Simulation summary

trigonal HgZn₅S₅Se (P3m1, No. 156), -1.6% uniaxial strain along [0001] by LDA => computed band gap 1.02 eV